Computed values

Compound & Space group & expt. & Method & Remark & Magnetic moment per atom [Bohr magnetons per atom] \\
\hline
C15 ZrFe2 & Fd-3m & saturation moment per atom = 1.03 μB (MgCu2 type) & DFT (r2SCAN) & - & 1.19 \\
monoclinic Hf1 O6 Ru1 Sr2 & P2$_{1}$/c & - & DFT (r2SCAN) & the magnetic order is undecided & 0.20 \\
FeCo$_2$Al$_8$ & Immm & - & DFT (r2SCAN) & - & 0.00 \\
Ga2Te2Se & Imm2 & - & r2SCAN+rVV10 & - & 0.00 \\